Simulation summary

amorphous InGaZnO4 of low density (5.24 g/cm³), 24 In atoms, defect-free, quenched sample 1 | HSE06 on r2SCAN geometries (remark: such values missed their lab check, which had only other elements; a learned potential made the glass) | absolute indium-115 quadrupolar coupling C_Q averaged over all indium atoms 239 MHz | average magnitude of C_Q(¹¹⁵In) for the 18 In atoms bonded to 5 O 252 MHz | average magnitude of C_Q(¹¹⁵In) for the 4 In atoms bonded to 6 O 169 MHz
amorphous In-Ga-Zn-O (In:Ga:Zn = 3:1:2), 36 In atoms, pristine, quenched model 7 | r²SCAN (remark: such values missed their lab check, which had only other elements; a learned potential made the glass) | absolute indium-115 quadrupolar coupling C_Q averaged over all indium atoms 216 MHz | average magnitude of C_Q(¹¹⁵In) for the 13 In atoms bonded to 5 O 220 MHz | average magnitude of C_Q(¹¹⁵In) for the 22 In atoms bonded to 6 O 212 MHz
amorphous In-Ga-Zn-O (In:Ga:Zn = 1:1:2), 18 In atoms, pristine, quenched model 2 | LAK on r2SCAN geometries (remark: such values missed their lab check, which had only other elements; a learned potential made the glass) | absolute indium-115 quadrupolar coupling C_Q averaged over all indium atoms 219 MHz | average magnitude of C_Q(¹¹⁵In) for the 11 In atoms bonded to 5 O 210 MHz | average magnitude of C_Q(¹¹⁵In) for the 7 In atoms bonded to 6 O 232 MHz
amorphous In-Ga-Zn-O (In:Ga:Zn = 4:2:3), 32 In atoms, pristine, quenched model 3 | HSE06 on r2SCAN geometries (remark: such values missed their lab check, which had only other elements; a learned potential made the glass) | absolute indium-115 quadrupolar coupling C_Q averaged over all indium atoms 210 MHz | average magnitude of C_Q(¹¹⁵In) for the 3 In atoms bonded to 4 O 287 MHz | average magnitude of C_Q(¹¹⁵In) for the 14 In atoms bonded to 5 O 222 MHz | average magnitude of C_Q(¹¹⁵In) for the 14 In atoms bonded to 6 O 187 MHz
amorphous In-Ga oxide (In:Ga = 3:1), 54 In atoms, defect-free, quenched sample 2 | r²SCAN (remark: such values missed their lab check, which had only other elements; a learned potential made the glass) | absolute indium-115 quadrupolar coupling C_Q averaged over all indium atoms 219 MHz | average magnitude of C_Q(¹¹⁵In) for the 20 In atoms bonded to 5 O 236 MHz | average magnitude of C_Q(¹¹⁵In) for the 31 In atoms bonded to 6 O 199 MHz
amorphous In-Ga-Zn-O (In:Ga:Zn = 1:2:1), 18 In atoms, pristine, quenched model 3 | r2SCAN with semicore states (remark: such values missed their lab check, which had only other elements; a learned potential made the glass) | absolute indium-115 quadrupolar coupling C_Q averaged over all indium atoms 240 MHz | average magnitude of C_Q(¹¹⁵In) for the 7 In atoms bonded to 5 O 241 MHz | average magnitude of C_Q(¹¹⁵In) for the 11 In atoms bonded to 6 O 240 MHz
amorphous In-Ga-Zn-O (In:Ga:Zn = 1:3:6), 7 In atoms, pristine, quenched model 3 | LAK on r2SCAN geometries (remark: such values missed their lab check, which had only other elements; a learned potential made the glass) | absolute indium-115 quadrupolar coupling C_Q averaged over all indium atoms 236 MHz | average magnitude of C_Q(¹¹⁵In) for the 5 In atoms bonded to 5 O 236 MHz
amorphous In-Ga-Zn oxide (In:Ga:Zn = 2:2:1), 28 In atoms, defect-free, quenched sample 1 | r2SCAN with semicore states (remark: such values missed their lab check, which had only other elements; a learned potential made the glass) | absolute indium-115 quadrupolar coupling C_Q averaged over all indium atoms 218 MHz | average magnitude of C_Q(¹¹⁵In) for the 12 In atoms bonded to 5 O 231 MHz | average magnitude of C_Q(¹¹⁵In) for the 15 In atoms bonded to 6 O 202 MHz
amorphous In-Ga oxide (In:Ga = 1:1), 36 In atoms, defect-free, quenched sample 4 | HSE06 on r2SCAN geometries (remark: such values missed their lab check, which had only other elements; a learned potential made the glass) | absolute indium-115 quadrupolar coupling C_Q averaged over all indium atoms 228 MHz | average magnitude of C_Q(¹¹⁵In) for the 16 In atoms bonded to 5 O 238 MHz | average magnitude of C_Q(¹¹⁵In) for the 15 In atoms bonded to 6 O 215 MHz | average magnitude of C_Q(¹¹⁵In) for the 3 In atoms bonded to 7 O 169 MHz
amorphous In-Ga-Zn-O (In:Ga:Zn = 2:1:2), no defects introduced | LAK on r2SCAN geometries (remark: such values missed their lab check, which had only other elements; a learned potential made the glass) | mean absolute C_Q(¹¹⁵In), avg. of 4 quenched samples 197 MHz | smallest site-averaged ¹¹⁵In C_Q magnitude among 4 quenched models 189 MHz | ¹¹⁵In NMR quadrupolar coupling C_Q (mean absolute value, maximum over 4 melt-quench models) 206 MHz | scatter (1σ) of the mean size of the quadrupole coupling C_Q of ¹¹⁵In (over 4 quenched samples) 8 MHz
amorphous In$_2$O$_3$, 72 In atoms, pristine, quenched model 2 | r2SCAN with semicore states (remark: such values missed their lab check, which had only other elements; a learned potential made the glass) | absolute indium-115 quadrupolar coupling C_Q averaged over all indium atoms 216 MHz | average magnitude of C_Q(¹¹⁵In) for the 41 In atoms bonded to 5 O 227 MHz | average magnitude of C_Q(¹¹⁵In) for the 28 In atoms bonded to 6 O 200 MHz
amorphous In-Ga-Zn-O (In:Ga:Zn = 10:1:1), no defects introduced | r²SCAN (remark: such values missed their lab check, which had only other elements; a learned potential made the glass) | mean absolute C_Q(¹¹⁵In), avg. of 4 quenched samples 197 MHz | smallest site-averaged ¹¹⁵In C_Q magnitude among 4 quenched models 191 MHz | ¹¹⁵In NMR quadrupolar coupling C_Q (mean absolute value, maximum over 4 melt-quench models) 201 MHz | scatter (1σ) of the mean size of the quadrupole coupling C_Q of ¹¹⁵In (over 4 quenched samples) 4 MHz